Si₄₆N₃₂C₂₆H₂₈ model of a-SiCN:H at 21 at% H, reaction Si-C + H2 → Si-H + H-C of one molecule with one Si-C bond, single site chosen for a low-energy transition state: bond length 2.09 Å, Si under attack with 2 N and 2 C neighbors, departing C with 1 H and 3 Si neighbors and angles to the bond of 101°, 111° and 129°; rev-vdW-DF2 on r²SCAN+rVV10 geometries (remark: not checked against measurements; the glass is a bond-switching model; this glass's gap and easiest reactions may be those of defects); encounter complex energy relative to the infinitely separated molecule and glass 0.79 eV
amorphous SiO2 with one OH group to six Si (modelled as Si36O75H6), reaction Si-OH + CH3OH → Si-OCH3 + H2O of one molecule with one Si-OH bond, at one 1.61 Å bond picked for a low transition state, with the attacked Si bonded to 4 O, and the leaving O to 1 H and 1 Si at an angle of 120° to the bond; r²SCAN+rVV10 (remark: not checked against measurements; the glass is a bond-switching model); encounter complex energy relative to the infinitely separated molecule and glass -0.49 eV